Relaxed structures from a DFT study of these cases:
- N on O's site with added H near the interface of amorphous Al2O3 on amorphous InGaZnO4
- N on O's site near the interface of amorphous Al2O3 on amorphous InGaZnO4

They can include metastable forms and reference structures, such as a clean host or a free molecule. Learned potentials proposed many of the starting structures, and made any amorphous part.

A periodic cell (Al52Ga20HIn20NO157Zn20, charge +2), relaxed in r2SCAN:
271
Lattice="11 0 0 0 11 0 0 0 25.6374" pbc="T T T"
Ga 8.41 3.627 0.218
O 0.329 10.088 0.173
O 7.567 9.5 0.279
Zn 3.626 0.408 0.634
In 2.63 3.86 0.558
Zn 6.914 0.283 0.706
O 5.682 7.174 0.688
Ga 5.783 5.268 0.991
In 9.453 9.168 1.038
O 9.054 5.174 1.146
In 3.55 7.479 1.073
O 1.369 7.757 1.122
O 5.841 3.148 1.162
In 10.996 6.092 1.188
O 9.154 2.477 1.517
Zn 0.046 2.611 1.54
O 3.917 5.269 1.451
O 3.316 9.756 1.61
O 3.333 2.065 1.781
Zn 1.421 9.798 1.821
O 1.02 4.226 2.153
O 5.727 0.223 2.321
O 0.839 1.007 2.438
O 9.618 7.531 2.425
Ga 5.352 2.025 2.492
O 8.937 10.585 2.567
O 6.409 5.47 2.788
Zn 8.476 5.776 2.928
O 4.242 7.597 3.083
Zn 8.759 2.805 3.338
Ga 10.441 0.234 3.394
Ga 2.394 1.688 3.356
Zn 4.636 4.667 3.399
In 4.334 9.748 3.441
O 0.936 6.572 3.533
O 0.454 9.609 3.559
O 7.087 1.988 3.701
Ga 1.297 4.771 3.929
Ga 10.657 7.883 3.9
O 4.534 2.761 4.008
In 6.111 7.195 4.121
In 7.382 10.879 4.136
Zn 2.7 7.136 4.191
O 3.038 0.223 4.327
O 9.457 4.337 4.272
O 6.138 9.244 4.281
O 1.603 2.894 4.5
O 3.136 5.222 4.477
O 9.907 1.44 4.658
O 8.047 6.829 4.781
Ga 6.038 2.554 5.172
Zn 1.621 9.924 5.183
O 3.044 8.658 5.265
Zn 10.75 3.133 5.444
O 6.346 4.304 5.444
H 4.506 5.967 5.722
O 10.636 8.004 5.683
O 8.584 10.195 5.733
O 5.999 0.815 5.804
O 0.83 4.838 5.888
In 8.357 5.052 5.911
O 5.106 6.678 6.013
Zn 3.946 0.462 6.11
In 2.74 3.828 6.15
In 9.874 0.536 6.741
In 8.772 8.256 6.67
O 0.738 10.612 6.708
Zn 0.29 6.475 6.799
O 3.306 2.005 6.94
O 10.188 2.601 7.22
In 3.818 7.943 7.168
O 4.372 10.058 7.347
Zn 5.833 4.992 7.42
O 9.371 6.263 7.384
O 1.682 7.633 7.643
O 7.62 4.247 7.689
N 4.013 4.413 7.683
O 7.025 8.665 7.696
In 6.515 10.728 7.653
Ga 0.815 9.289 7.976
O 8.452 0.48 8.297
O 3.586 5.6 8.427
O 5.96 1.827 8.499
Ga 4.191 2.56 8.541
O 10.088 8.901 8.508
In 7.96 2.503 8.691
In 0.101 3.054 9.076
Zn 8.347 5.527 9.058
O 6.146 5.965 9.195
O 4.256 8.204 9.236
Ga 3.98 10.111 9.255
O 1.993 9.658 9.363
O 3.605 0.955 9.518
O 10.992 1.002 9.493
Zn 2.115 7.512 9.64
In 6.392 8.093 9.634
O 9.279 3.826 9.777
O 5.878 10.275 9.761
O 1.694 3.849 9.988
Zn 1.754 0.456 10.076
Ga 4.561 5.395 10.129
Ga 9.943 7.922 10.106
O 4.459 3.479 10.271
O 8.279 7.114 10.259
O 0.364 6.837 10.378
In 9.377 0.191 10.492
Zn 5.852 1.203 10.454
O 7.85 1.618 10.7
O 3.054 6.436 10.901
Ga 2.932 2.981 11.225
O 9.766 9.354 11.31
In 1.209 5.32 11.646
O 2.085 1.437 11.675
In 9.017 3 11.823
O 3.397 9.419 11.82
O 5.369 5.962 11.867
Zn 7.414 6.374 11.982
Ga 4.2 7.56 11.951
O 5.892 8.495 12.041
O 5.155 1.252 12.242
O 10.892 3.681 12.283
O 10.02 1.027 12.516
O 8.078 4.694 12.503
Zn 5 10.351 12.458
O 2.808 4.173 12.587
Ga 0.833 1.283 12.952
Ga 9.788 8.922 13.118
Zn 4.361 4.949 13.344
O 8.289 7.779 13.272
Ga 2.273 9.148 13.287
O 0.541 8.28 13.4
O 3.261 7.417 13.515
Ga 5.926 2.073 13.647
O 7.799 2.249 13.748
O 0.606 5.608 13.68
Ga 6.678 8.486 13.808
O 1.445 10.773 13.837
O 5.843 3.874 14.011
Al 10.998 4.018 14.085
Al 7.694 4.145 14.124
O 6.266 10.252 14.091
O 0.719 2.404 14.371
Al 0.646 7.012 14.647
O 9.5 10.007 14.574
In 9.314 1.126 14.787
O 9.38 3.866 14.89
O 7.419 5.642 15.101
O 3.079 9.306 15.095
O 4.101 5.742 15.317
Al 3.625 7.572 15.315
O 5.713 7.669 15.263
O 5.331 1.515 15.353
O 10.199 7.298 15.598
Al 1.877 10.501 15.562
Al 6.187 0.001 15.684
O 3.019 3.421 15.773
O 1.96 6.831 15.762
Al 5.778 5.776 15.866
Al 2.441 5.087 16.042
Al 8.646 6.548 16.047
Al 1.355 2.544 16.076
O 0.639 4.282 16.066
Al 9.814 9.036 16.053
O 7.838 0.383 16.224
O 2.197 1.024 16.289
Al 4.579 2.833 16.351
O 8.176 8.3 16.363
O 0.449 9.729 16.36
O 10.48 1.912 16.557
Al 9.784 3.634 16.704
O 5.709 4.173 16.788
O 5.531 9.821 16.813
Al 6.504 8.278 16.945
O 8.928 5.226 17.227
O 8.047 2.899 17.268
O 3.947 7.727 17.282
O 6.622 6.449 17.416
Al 7.252 4.424 17.633
Al 7.908 1.233 17.771
O 2.508 5.248 17.823
Al 4.171 9.373 17.83
O 2.72 10.236 17.751
O 4.278 1.986 17.86
Al 2.637 1.103 18.11
O 1.526 2.61 18.068
Al 0.98 9.641 18.06
Al 2.711 6.92 18.294
O 10.32 3.567 18.534
O 10.175 9.136 18.54
O 6.485 0.608 18.628
Al 10.87 1.831 18.631
Al 1.152 4.352 18.626
O 1.375 8.016 18.575
O 6.755 8.571 18.725
O 9.297 0.882 18.8
O 0.832 0.237 18.868
O 0.125 5.799 18.922
Al 7.219 6.861 19.165
Al 9.458 5.099 19.252
Al 10.702 7.494 19.286
Al 5.106 1.601 19.394
O 7.468 4.818 19.355
O 8.952 6.892 19.394
O 4.558 9.419 19.629
Al 9.484 10.344 19.633
Al 6.396 10.056 19.752
O 3.373 0.967 19.857
O 3.458 6.793 19.908
O 1.911 4.283 20.314
O 5.93 2.921 20.375
O 5.959 6.479 20.375
O 0.472 1.932 20.525
O 8.004 10.182 20.506
Al 0.963 0.24 20.733
Al 4.822 7.829 20.714
Al 6.155 4.722 20.771
O 5.618 0.456 20.864
Al 3.804 10.567 20.896
O 9.786 4.711 20.982
Al 2.959 5.531 21.03
O 0.137 7.54 21.012
O 2.104 9.881 20.969
O 10.46 10.398 21.078
Al 1.348 3.068 21.459
O 6.136 8.86 21.492
O 4.38 4.645 21.649
Al 6.528 1.825 21.693
Al 0.067 5.817 21.825
Al 1.7 8.181 21.786
O 3.608 8.196 22.024
Al 7.589 9.575 22.096
O 8.2 2.325 22.208
O 1.834 6.297 22.15
O 7.197 4.87 22.296
O 2.747 2.439 22.434
Al 8.869 4.158 22.413
O 0.528 4.006 22.661
O 3.966 10.913 22.708
O 0.95 0.464 22.824
Al 10.515 10.071 22.797
Al 4.139 3.429 22.912
O 9.03 8.957 22.911
O 7.09 0.066 23.082
O 5.606 2.438 23.1
O 9.838 5.969 23.113
Al 2.605 0.853 23.242
O 0.766 8.835 23.283
Al 4.163 7.867 23.641
Al 8.39 1.331 23.689
Al 6.606 5.743 23.721
O 5.037 6.395 23.695
Al 5.406 10.777 23.726
Al 9.277 7.427 23.807
O 9.812 0.336 24.006
O 9.326 3.627 24.168
Al 0.1 3.877 24.323
O 7.593 7.134 24.279
O 5.375 9.092 24.271
O 4.051 3.468 24.694
Al 0.501 0.658 24.762
O 2.836 8.024 24.77
O 2.314 0.602 24.919
Al 5.73 2.639 25.005
Al 1.055 8.417 25.022
O 7.506 1.92 25.13
O 6.726 4.558 25.089
O 5.233 0.789 25.185
O 10.28 7.73 25.248
O 0.485 2.387 25.251
O 1.033 5.015 25.287
Al 6.568 8.218 25.253

A periodic cell (Al52Ga20HIn20NO157Zn20), relaxed in r2SCAN:
271
Lattice="11 0 0 0 11 0 0 0 25.6374" pbc="T T T"
O 7.539 9.473 0.176
O 0.263 9.882 0.171
Ga 8.296 3.709 0.296
In 2.538 3.9 0.505
Zn 6.91 0.245 0.648
O 5.686 7.172 0.64
Zn 3.527 0.588 0.694
Ga 5.679 5.269 1.006
In 3.546 7.455 1.035
In 9.383 9.048 0.965
O 5.799 3.205 1.147
O 8.975 5.281 1.076
O 1.377 7.696 1.109
In 10.953 6.101 1.183
O 3.828 5.338 1.3
O 9.048 2.616 1.612
Zn 10.954 2.854 1.621
O 3.307 9.87 1.61
O 0.375 0.923 1.667
O 2.984 2.181 1.735
Zn 1.439 9.627 1.769
O 0.943 4.398 2.2
O 5.82 0.347 2.32
O 8.763 10.494 2.437
O 9.654 7.53 2.451
Ga 5.797 2.165 2.596
O 6.382 5.51 2.772
Zn 8.48 5.765 2.942
Ga 10.339 0.23 2.983
O 4.227 7.659 3.018
Ga 2.778 2.098 3.546
Zn 8.911 2.847 3.541
O 0.432 9.718 3.462
In 4.224 9.819 3.466
O 1.006 6.667 3.664
O 7.161 2.134 3.868
O 4.56 2.748 3.881
Zn 4.879 4.754 3.852
Ga 10.731 7.964 3.888
Ga 1.266 4.828 4.019
In 7.299 10.956 4.024
In 6.094 7.293 4.052
O 9.507 4.546 4.188
Zn 2.826 7.098 4.222
O 6.059 9.33 4.223
O 3.009 0.427 4.365
O 10.047 1.351 4.369
O 1.512 2.974 4.545
O 3.144 5.186 4.573
O 7.982 6.811 4.813
O 2.92 8.828 5.083
Zn 1.538 10.168 5.085
O 6.264 4.341 5.345
Ga 5.715 2.596 5.499
O 10.57 8.211 5.672
O 8.374 10.177 5.673
O 6.044 0.791 5.754
Zn 0.025 3.222 5.95
In 8.386 4.889 5.929
O 5.164 6.924 5.891
O 0.873 5.037 5.969
Zn 3.892 0.743 6.141
In 9.74 0.611 6.326
In 8.59 8.142 6.408
O 9.261 2.792 6.574
In 2.755 4.217 6.579
N 4.128 2.623 6.717
O 0.684 10.815 6.684
Zn 0.253 6.68 6.772
In 3.84 8.112 6.896
Zn 5.671 5.397 6.978
O 4.328 10.213 7.169
O 9.377 6.296 7.311
In 6.66 10.703 7.467
O 1.701 7.794 7.589
O 1.146 2.969 7.67
O 7.275 4.557 7.741
H 1.394 2.037 7.764
O 7.133 8.661 7.757
O 3.914 5.463 7.886
Ga 0.853 9.45 7.927
O 8.621 0.519 8.089
In 8.131 2.641 8.44
Ga 4.525 2.401 8.546
O 6.252 1.768 8.567
O 10.239 9.146 8.773
Zn 8.345 5.645 9.004
O 4.252 8.285 8.973
Ga 4.031 10.198 9.038
O 3.593 1.01 9.337
O 2.071 9.829 9.304
O 5.899 10.329 9.532
O 9.263 3.915 9.612
Zn 2.354 7.772 9.616
O 0.122 1.241 9.691
Ga 4.5 5.414 9.663
In 6.424 8.198 9.684
In 0.217 3.33 9.81
O 6.181 6.115 9.825
O 4.505 3.556 10.042
In 9.552 10.94 9.951
Zn 1.856 0.538 10.182
O 1.929 4.28 10.245
O 8.524 7.128 10.261
Ga 10.161 7.971 10.27
Zn 6.255 1.011 10.471
O 0.733 7.092 10.532
O 8.155 1.393 10.568
O 3.476 6.524 10.783
Ga 3.1 3.154 11.258
O 9.863 9.446 11.402
O 2.208 1.615 11.72
O 5.941 8.734 11.73
In 8.959 2.684 11.923
In 1.723 5.732 11.867
Zn 7.597 6.261 11.877
O 3.39 9.407 11.891
O 10.833 3.596 12.005
Ga 4.378 7.641 12.011
O 5.315 1.26 12.14
O 8.084 4.515 12.444
Zn 5.011 10.379 12.462
O 3.142 4.318 12.641
O 5.768 6.546 12.835
O 10.157 1.078 12.884
Ga 0.99 1.316 13.075
O 8.322 7.732 13.226
Ga 9.751 8.941 13.178
Ga 2.24 9.09 13.315
O 3.149 7.283 13.409
Zn 4.608 5.097 13.49
O 0.518 8.243 13.472
O 0.58 5.563 13.623
Ga 5.941 2.031 13.66
Al 10.939 3.959 13.749
Ga 6.585 8.174 13.694
O 7.812 2.162 13.792
O 1.558 10.775 13.892
O 5.911 3.803 14.054
Al 7.74 4.106 14.125
O 6.182 10.009 14.065
O 1.014 2.683 14.291
Al 0.608 6.935 14.685
O 9.507 9.89 14.708
O 9.485 3.887 14.804
In 9.318 0.985 14.854
O 7.444 5.578 15.128
O 3.106 9.195 15.068
O 5.299 1.4 15.313
Al 3.629 7.489 15.347
O 4.127 5.701 15.403
O 5.703 7.601 15.368
Al 1.965 10.428 15.636
Al 6.152 10.854 15.616
O 1.966 6.733 15.733
O 10.211 7.194 15.687
O 3.072 3.389 15.852
Al 5.811 5.736 15.938
Al 1.393 2.541 16.072
Al 2.494 5.038 16.131
Al 8.639 6.479 16.11
O 7.771 0.282 16.207
Al 9.849 8.937 16.194
O 2.228 1.004 16.272
O 10.543 1.88 16.394
Al 4.609 2.736 16.382
O 0.707 4.26 16.418
O 8.193 8.213 16.433
O 0.517 9.633 16.368
Al 9.86 3.582 16.658
O 5.734 4.086 16.802
O 5.524 9.765 16.838
Al 6.514 8.228 16.967
O 8.069 2.779 17.184
O 8.922 5.113 17.227
O 3.913 7.681 17.317
O 6.64 6.378 17.45
Al 7.281 4.281 17.637
O 2.734 10.181 17.686
Al 7.875 1.133 17.753
O 4.308 1.896 17.895
O 2.599 5.215 17.897
Al 4.184 9.313 17.869
Al 2.642 1.052 18.123
O 1.53 2.515 18.103
Al 1.007 9.574 18.075
Al 2.731 6.877 18.37
O 10.275 3.458 18.519
Al 1.118 4.304 18.474
O 10.145 9.061 18.461
O 1.364 7.946 18.586
O 6.489 0.532 18.669
O 9.317 0.78 18.714
Al 10.885 1.772 18.701
O 6.742 8.501 18.749
O 0.09 5.734 18.834
O 0.836 0.161 18.854
Al 9.449 5.012 19.21
Al 7.199 6.782 19.177
Al 10.68 7.408 19.253
O 7.462 4.694 19.352
O 8.932 6.811 19.362
Al 5.107 1.5 19.46
O 4.547 9.339 19.647
Al 9.47 10.268 19.618
Al 6.378 9.972 19.8
O 3.339 0.876 19.873
O 3.455 6.75 19.974
O 1.825 4.252 20.296
O 5.959 2.788 20.449
O 5.945 6.375 20.372
O 0.414 1.87 20.489
O 7.995 10.172 20.514
Al 0.957 0.158 20.726
Al 6.142 4.603 20.775
Al 4.843 7.756 20.754
O 2.068 9.736 20.843
O 5.558 0.341 20.889
O 9.777 4.674 20.936
Al 3.749 10.466 20.943
Al 2.926 5.444 21.027
O 0.108 7.441 20.979
O 10.437 10.301 21.058
Al 1.285 3.01 21.433
O 6.198 8.77 21.477
O 4.354 4.553 21.626
Al 1.666 8.139 21.75
Al 6.574 1.651 21.806
Al 0.063 5.748 21.793
O 3.609 8.239 22.012
Al 7.587 9.611 22.137
O 8.243 2.322 22.228
O 1.828 6.259 22.152
O 7.178 4.831 22.289
Al 8.86 4.17 22.371
O 0.983 0.402 22.548
O 2.668 2.43 22.465
O 0.453 3.97 22.633
O 3.853 10.923 22.753
Al 4.109 3.35 22.903
Al 10.594 10.19 22.854
O 6.982 0.095 23.02
O 9.049 9.05 22.989
O 5.588 2.39 23.118
O 9.781 5.903 23.073
O 0.75 8.802 23.248
Al 2.451 0.84 23.293
O 5.017 6.417 23.619
Al 4.133 7.887 23.626
Al 6.572 5.735 23.688
Al 9.27 7.423 23.737
Al 5.33 10.812 23.734
Al 8.673 1.69 23.844
O 9.971 0.507 24.164
O 9.3 3.513 24.184
O 7.571 7.138 24.181
O 5.334 9.108 24.241
Al 0.083 3.935 24.317
O 4.018 3.439 24.679
O 2.814 8.024 24.753
O 2.146 0.55 24.963
Al 5.689 2.623 25.002
Al 1.023 8.346 24.978
O 6.683 4.578 25.072
O 5.168 0.798 25.22
O 7.483 1.94 25.164
O 0.982 5.135 25.224
O 10.258 7.616 25.201
Al 6.535 8.199 25.172
O 0.566 2.57 25.326
Al 0.421 0.728 25.448

A periodic cell (Al52Ga20HIn20NO157Zn20), relaxed in r2SCAN:
271
Lattice="11 0 0 0 11 0 0 0 25.6374" pbc="T T T"
O 7.544 9.492 0.201
O 0.27 9.904 0.177
Ga 8.285 3.723 0.287
In 2.538 3.922 0.476
O 5.692 7.18 0.643
Zn 6.909 0.266 0.652
Zn 3.54 0.583 0.674
Ga 5.676 5.282 1.035
In 3.554 7.471 1.046
In 9.393 9.089 0.978
O 8.957 5.291 1.071
In 10.932 6.128 1.147
O 1.381 7.715 1.093
O 5.835 3.219 1.16
O 3.821 5.357 1.274
O 9.049 2.611 1.587
Zn 10.951 2.875 1.6
O 3.33 9.875 1.615
O 0.391 0.954 1.67
O 3.043 2.196 1.69
Zn 1.458 9.64 1.764
O 0.926 4.431 2.148
O 5.851 0.358 2.349
O 9.633 7.545 2.44
O 8.796 10.525 2.487
Ga 5.829 2.183 2.613
O 6.366 5.528 2.812
Zn 8.437 5.792 2.935
Ga 10.375 0.274 3.013
O 4.25 7.669 3.043
Ga 2.847 2.094 3.49
Zn 8.904 2.855 3.499
O 0.458 9.749 3.456
In 4.248 9.83 3.473
O 1.038 6.726 3.602
Ga 10.742 7.994 3.843
O 7.178 2.154 3.903
O 4.604 2.767 3.9
Ga 1.284 4.873 3.935
Zn 4.916 4.765 3.952
O 9.447 4.555 4.15
In 7.305 10.957 4.06
Zn 2.833 7.122 4.245
In 6.046 7.285 4.182
O 6.055 9.333 4.296
O 3.041 0.445 4.364
O 10.116 1.413 4.407
O 1.589 2.999 4.435
O 3.144 5.209 4.546
O 7.94 6.814 4.886
O 2.939 8.858 5.085
Zn 1.555 10.195 5.096
Ga 5.783 2.635 5.538
O 6.282 4.404 5.463
O 10.535 8.196 5.618
O 8.388 10.203 5.709
O 6.072 0.815 5.782
Zn 10.984 3.105 5.751
O 0.766 5.01 5.788
In 8.418 4.862 5.938
O 5.072 6.89 6.038
Zn 3.911 0.798 6.138
In 9.767 0.621 6.381
In 2.624 4.021 6.399
In 8.604 8.16 6.431
O 9.233 2.768 6.607
Zn 0.268 6.651 6.62
N 4.199 2.675 6.723
O 0.623 10.686 6.68
In 3.764 8.197 6.943
Zn 5.886 5.622 7.232
O 4.325 10.266 7.189
O 1.151 2.788 7.318
O 9.439 6.302 7.307
O 1.659 7.745 7.523
In 6.668 10.702 7.483
O 7.093 8.637 7.744
O 7.424 4.54 7.823
O 3.183 5.519 7.937
Ga 0.786 9.346 7.937
H 2.466 6.187 8.013
O 8.613 0.496 8.133
Ga 4.521 2.402 8.544
In 8.139 2.619 8.499
O 6.244 1.769 8.61
O 10.151 9.092 8.784
Zn 8.622 5.581 8.981
O 4.12 8.369 9.046
In 0.356 3.215 9.126
Ga 4.024 10.261 9.052
O 5.723 6.13 9.168
O 1.967 9.875 9.291
O 3.584 1.037 9.378
O 9.448 3.858 9.63
Ga 4.099 5.412 9.618
In 6.288 8.131 9.624
O 5.906 10.318 9.552
O 0.041 1.264 9.784
O 4.425 3.604 9.988
In 9.508 10.931 9.997
Zn 1.793 0.606 10.123
O 1.859 4.145 10.134
Zn 2.309 8.13 10.164
O 8.375 7.033 10.255
Ga 10.025 7.94 10.274
Zn 6.296 1.012 10.497
O 8.177 1.473 10.588
O 0.612 7.098 10.597
O 3.3 6.509 10.871
Ga 3.047 3.098 11.223
O 9.766 9.407 11.423
O 2.258 1.537 11.739
O 5.86 8.639 11.697
In 9.225 2.798 11.778
In 1.373 5.464 11.775
O 3.272 9.306 11.808
Zn 7.733 6.259 12.032
O 5.31 1.19 12.137
Ga 4.369 7.495 12.069
O 10.976 3.795 12.181
O 8.158 4.481 12.428
Zn 4.966 10.309 12.378
O 3.07 4.318 12.555
O 10.208 1.132 12.845
O 5.808 6.441 12.804
Ga 1.037 1.306 13.088
Ga 9.787 8.941 13.219
O 8.331 7.743 13.263
Ga 2.277 9.07 13.375
Zn 4.534 5.008 13.492
O 3.274 7.351 13.544
O 0.545 8.24 13.516
Ga 5.979 1.989 13.632
Ga 6.567 8.147 13.693
O 7.837 2.146 13.771
O 0.715 5.571 13.799
O 1.581 10.759 13.911
O 5.92 3.775 13.994
Al 0.029 3.983 13.955
O 6.15 9.975 14.02
Al 7.769 4.037 14.096
O 1.048 2.616 14.352
O 9.537 9.915 14.727
In 9.336 1.023 14.828
Al 0.668 6.979 14.781
O 9.492 3.832 14.855
O 7.482 5.544 15.097
O 3.149 9.229 15.129
O 5.31 1.378 15.291
O 4.146 5.681 15.403
Al 3.689 7.505 15.387
O 5.726 7.574 15.357
Al 6.16 10.83 15.581
O 10.229 7.207 15.732
Al 1.982 10.437 15.656
O 2.021 6.783 15.842
O 3.096 3.386 15.863
Al 5.843 5.696 15.9
Al 1.429 2.527 16.119
Al 2.518 5.04 16.139
Al 8.648 6.47 16.114
O 7.774 0.281 16.181
Al 9.854 8.954 16.234
O 2.268 0.996 16.306
O 10.561 1.857 16.448
Al 4.629 2.708 16.374
O 0.718 4.251 16.379
O 8.194 8.212 16.42
O 0.542 9.631 16.379
Al 9.856 3.555 16.691
O 5.767 4.056 16.77
O 5.548 9.751 16.821
Al 6.519 8.207 16.966
O 8.086 2.764 17.215
O 8.934 5.101 17.234
O 3.982 7.674 17.345
O 6.666 6.353 17.426
Al 7.292 4.27 17.64
Al 7.88 1.107 17.742
O 2.761 10.174 17.727
O 4.335 1.888 17.901
O 2.613 5.2 17.91
Al 4.219 9.318 17.877
Al 2.669 1.046 18.147
O 1.554 2.519 18.108
Al 1.037 9.57 18.084
Al 2.749 6.875 18.354
O 10.152 9.058 18.444
O 10.299 3.458 18.531
Al 1.139 4.299 18.507
O 1.379 7.941 18.593
O 6.5 0.509 18.67
O 9.32 0.764 18.711
Al 10.89 1.757 18.674
O 6.746 8.482 18.746
O 0.105 5.731 18.835
O 0.848 0.16 18.853
Al 9.461 5.014 19.207
Al 7.208 6.765 19.17
Al 10.693 7.404 19.247
O 8.943 6.811 19.348
O 7.467 4.698 19.352
Al 5.13 1.492 19.465
Al 9.48 10.258 19.616
O 4.567 9.342 19.657
Al 6.393 9.958 19.805
O 3.36 0.881 19.888
O 3.46 6.753 19.972
O 1.835 4.25 20.304
O 5.974 2.787 20.449
O 5.951 6.372 20.367
O 0.422 1.871 20.477
O 8.009 10.152 20.514
Al 0.963 0.162 20.724
Al 6.147 4.604 20.778
Al 4.852 7.753 20.756
O 2.076 9.743 20.841
O 5.581 0.339 20.897
O 9.776 4.689 20.936
Al 2.934 5.449 21.028
O 0.111 7.448 20.976
Al 3.761 10.46 20.951
O 10.447 10.298 21.055
Al 1.287 3.005 21.434
O 6.21 8.763 21.485
O 4.362 4.553 21.623
Al 1.674 8.145 21.745
Al 6.588 1.654 21.805
Al 0.067 5.757 21.794
O 3.618 8.254 22.009
O 1.833 6.266 22.149
Al 7.596 9.61 22.142
O 8.253 2.33 22.224
O 7.181 4.839 22.293
Al 8.863 4.177 22.37
O 0.987 0.411 22.544
O 2.672 2.434 22.467
O 0.451 3.972 22.623
O 3.864 10.929 22.758
Al 4.119 3.347 22.897
Al 10.601 10.196 22.852
O 7.004 0.102 23.023
O 9.058 9.058 22.995
O 5.595 2.385 23.117
O 9.789 5.913 23.08
O 0.76 8.812 23.245
Al 2.458 0.843 23.289
O 5.021 6.435 23.603
Al 4.147 7.909 23.626
Al 6.572 5.748 23.691
Al 9.274 7.433 23.743
Al 5.348 10.829 23.733
Al 8.676 1.694 23.84
O 9.98 0.518 24.165
O 9.301 3.522 24.182
O 7.577 7.149 24.19
O 5.355 9.124 24.245
Al 0.081 3.949 24.305
O 4.029 3.446 24.672
O 2.832 8.054 24.756
O 2.15 0.552 24.958
Al 5.699 2.644 25.004
Al 1.037 8.366 24.975
O 6.671 4.586 25.07
O 5.184 0.809 25.224
O 7.486 1.951 25.158
O 0.978 5.159 25.196
O 10.26 7.644 25.203
Al 6.547 8.213 25.187
O 0.581 2.587 25.314
Al 0.429 0.745 25.448
